r2SCAN+rVV10 run on FeB-type MnB (Pnma), +1% biaxial strain parallel to (100) finished: magnetic moment = 1.04 μB per atom; vs experiment: unstrained MnB (Pnma): saturation moment per atom 0.96 μB (0 K)
DFT-HSE06 run on K2NiF4-type Rb₂MnF₄ finished: magnetic moment = 0.00 μB per atom